## half-Heusler SnAuSc [F-43m, cubic]
PET-OMat-S (machine-learned potential) results
bulk elastic modulus: 87 GPa

## ordered Cd<sub>0.625</sub>Hg<sub>0.375</sub>S<sub>0.125</sub>Se<sub>0.125</sub>Te<sub>0.75</sub> [P1, triclinic]
Stillinger-Weber (force field) results
bulk elastic modulus: 45 GPa

## ordered Na<sub>0.5</sub>Li<sub>0.5</sub>AlO<sub>2</sub> [C2/m, monoclinic]
SevenNet-l3i5 (machine-learned potential) results
bulk elastic modulus: 136 GPa

## Na<sub>4</sub>SiGeS<sub>5</sub>O [Cm, monoclinic]
SevenNet-l3i5 (machine-learned potential) results
bulk elastic modulus: 27 GPa

## Ba<sub>2</sub>OI<sub>2</sub> [Ibam, orthorhombic]
SevenNet-l3i5+D3(BJ) (machine-learned potential) results
bulk elastic modulus: 25 GPa

## BiInSb<sub>6</sub>Te<sub>12</sub> [Pm, monoclinic]
PET-OMat-S+D3(BJ) (machine-learned potential) results
bulk elastic modulus: 32 GPa

## Cr2MoB12 [Immm]
SevenNet-0 (machine-learned potential) results
bulk elastic modulus: 246 GPa

## Ti2WGe6 [C222]
GGA-PBEsol results
bulk elastic modulus: 151 GPa

## Ga2Al2SiO8 [C2/m]
MACE-MPA-0+D3(BJ) (machine-learned potential) results
bulk elastic modulus: 181 GPa

## AgPtRu<sub>2</sub> [P3m1, trigonal]
MACE-MPA-0 (machine-learned potential) results
bulk elastic modulus: 215 GPa

## In2PN [P-4m2]
PET-OMAD-S (machine-learned potential) results
bulk elastic modulus: 91 GPa

## Co2AgCu [Cm]
SevenNet-0 (machine-learned potential) results
remark: doubtful: it relaxed to a cell whose proportions differ from the given one's by over 8%
bulk elastic modulus: 132 GPa